Computed values

glassy GeSe2, one Xe atom, at the TS, bottleneck of one cell, d(center–nearest atom) = 2.17 Å in the unperturbed host, guest–host d_min = 3.50 Å for Xe···Se / r2SCAN+rVV10 (remark: a learned potential made the glass; the top is approximate, as no saddle converged) / Bader charge of Xe: 0.00 e / largest displacement of an atom of the glass: 1.81 Å / strain energy of the glass: 0.93 eV